DFT results

Task: estimate the DFT (LDA) result for Cd3SeTe2 in P-3m1.
Answer: average volume per atom 25.0 A^3/atom